[r²SCAN + spin-orbit coupling] C₆H₁₄N₈O₄ (space group #14): SOC-corrected r2SCAN band gap = 3.09 eV
[r²SCAN + spin-orbit coupling] HgCu₂S (space group #122): SOC-corrected r2SCAN band gap = 0.84 eV